formula	space group	method	result
Pd2CuAl	P4/mmm	r2SCAN	first-neighbor distance r(Pd–Al) 2.60 Å; first-neighbor distance r(Pd–Cu) 2.62 Å
YPt3P	I4mm	r2SCAN	first-neighbor distance r(Pt–P) 2.23 Å; first-neighbor distance r(Y–Pt) 2.95 Å
Hf2GeSi	P21/m	r2SCAN	first-neighbor distance r(Si–Si) 2.47 Å; first-neighbor distance r(Ge–Ge) 2.63 Å; first-neighbor distance r(Hf–Ge) 2.69 Å; first-neighbor distance r(Hf–Si) 2.69 Å
PbB2Cl8	C2/c	r2SCAN+rVV10	first-neighbor distance r(B–Cl) 1.79 Å; first-neighbor distance r(Pb–Cl) 2.93 Å
Ba4Y2Cu5PdO14	Fmmm	r2SCAN	first-neighbor distance r(Cu–O) 1.86 Å; first-neighbor distance r(Pd–O) 1.98 Å; first-neighbor distance r(Y–O) 2.38 Å; first-neighbor distance r(Ba–O) 2.73 Å
Nd2Fe2O3Se2	I4/mmm	r2SCAN	first-neighbor distance r(Fe–O) 2.01 Å; first-neighbor distance r(Nd–O) 2.34 Å; first-neighbor distance r(Fe–Se) 2.71 Å
Tutton salt K2Cu(SO4)2·6H2O	-	r2SCAN+U	first-neighbor distance r(H–O) 0.98 Å; first-neighbor distance r(S–O) 1.47 Å; first-neighbor distance r(Cu–O) 1.93 Å; first-neighbor distance r(K–O) 2.77 Å
Gd3Fe4CmO12	Pm	r2SCAN+U	first-neighbor distance r(Fe–O) 2.01 Å; first-neighbor distance r(Gd–O) 2.28 Å; closest curium–oxygen separation 2.32 Å
SrMg2Cu2Sn2	R-3m	r2SCAN	first-neighbor distance r(Cu–Sn) 2.65 Å; first-neighbor distance r(Mg–Cu) 2.78 Å; first-neighbor distance r(Sr–Sn) 3.43 Å
Ca2Pt4SnSi3	P-4m2	r2SCAN	first-neighbor distance r(Pt–Si) 2.36 Å; first-neighbor distance r(Pt–Sn) 2.61 Å; first-neighbor distance r(Ca–Pt) 3.21 Å
Ag2ZrAl	Fm-3m	r2SCAN	first-neighbor distance r(Ag–Al) 2.86 Å; first-neighbor distance r(Ag–Zr) 2.86 Å
Rb3Na2NpO6	C2/m	r2SCAN	first-neighbor distance r(Np–O) 2.03 Å; first-neighbor distance r(Na–O) 2.47 Å; first-neighbor distance r(Rb–O) 2.76 Å
Zn3Co2Fe12O24	Imm2	r2SCAN+U	first-neighbor distance r(Co–O) 1.85 Å; first-neighbor distance r(Fe–O) 1.88 Å; first-neighbor distance r(Zn–O) 1.97 Å
LiPuBr5	C2/c	r2SCAN+rVV10	first-neighbor distance r(Li–Br) 2.52 Å; first-neighbor distance r(Pu–Br) 2.72 Å
Pa2ClF8	C2/m	r2SCAN	first-neighbor distance r(Pa–F) 2.02 Å; first-neighbor distance r(Pa–Cl) 2.77 Å
Ag3ScCl6	R-3	r2SCAN	first-neighbor distance r(Sc–Cl) 2.50 Å; first-neighbor distance r(Ag–Cl) 2.62 Å
KTl3Br4	Cmmm	r2SCAN+rVV10	first-neighbor distance r(K–Br) 3.26 Å; first-neighbor distance r(Tl–Br) 3.29 Å
CaCu8Zn3	P3m1	r2SCAN	first-neighbor distance r(Cu–Cu) 2.38 Å; first-neighbor distance r(Cu–Zn) 2.66 Å; first-neighbor distance r(Ca–Cu) 2.86 Å
Na3PaSn2Te6	C2/m	r2SCAN+rVV10	first-neighbor distance r(Pa–Te) 3.01 Å; first-neighbor distance r(Sn–Te) 3.14 Å; first-neighbor distance r(Na–Te) 3.20 Å
WFePd4	P4/mmm	r2SCAN	first-neighbor distance r(Fe–Pd) 2.63 Å; first-neighbor distance r(W–Pd) 2.74 Å
SrAg4Al6	P-6m2	r2SCAN	first-neighbor distance r(Ag–Al) 2.63 Å; first-neighbor distance r(Sr–Ag) 3.38 Å
Mn5Si3O12	I41/a	r2SCAN+U	first-neighbor distance r(Si–O) 1.63 Å; first-neighbor distance r(Mn–O) 1.89 Å
C6H12F6O8S4Sr	C2/c	r2SCAN+rVV10	first-neighbor distance r(H–C) 1.09 Å; first-neighbor distance r(C–F) 1.33 Å; first-neighbor distance r(O–S) 1.45 Å; first-neighbor distance r(Sr–O) 2.57 Å
Ta3VMo8	Immm	r2SCAN	first-neighbor distance r(Mo–Mo) 2.68 Å; first-neighbor distance r(Ta–Mo) 2.74 Å; first-neighbor distance r(V–Mo) 2.74 Å
BaMgIn2Ge	Imm2	r2SCAN	first-neighbor distance r(In–Ge) 2.73 Å; first-neighbor distance r(Mg–Ge) 2.84 Å; first-neighbor distance r(Ba–Ge) 3.65 Å
CaAuGaAl	Amm2	r2SCAN	first-neighbor distance r(Au–Al) 2.62 Å; first-neighbor distance r(Ga–Ga) 2.68 Å; first-neighbor distance r(Ca–Au) 2.94 Å
CaIr2Zn9	I41/amd	r2SCAN	first-neighbor distance r(Zn–Zn) 2.55 Å; first-neighbor distance r(Ir–Zn) 2.57 Å; first-neighbor distance r(Ca–Zn) 3.30 Å
FrAuS2	Cmcm	r2SCAN+rVV10	first-neighbor distance r(Au–S) 2.35 Å; first-neighbor distance r(Fr–S) 3.54 Å
Nb3MoSe8	Pm	r2SCAN+rVV10	first-neighbor distance r(Mo–Se) 2.54 Å; first-neighbor distance r(Nb–Se) 2.59 Å
MgIn2GeO6	R3	r2SCAN	first-neighbor distance r(Ge–O) 1.89 Å; first-neighbor distance r(Mg–O) 2.02 Å; first-neighbor distance r(In–O) 2.10 Å
NaPbClF2	Cmcm	r2SCAN	first-neighbor distance r(Na–F) 2.26 Å; first-neighbor distance r(Pb–F) 2.38 Å; first-neighbor distance r(Pb–Cl) 3.23 Å
Rb3CuPd2F9	C2/m	r2SCAN+U	first-neighbor distance r(Cu–F) 1.94 Å; first-neighbor distance r(Pd–F) 2.13 Å; first-neighbor distance r(Rb–F) 2.88 Å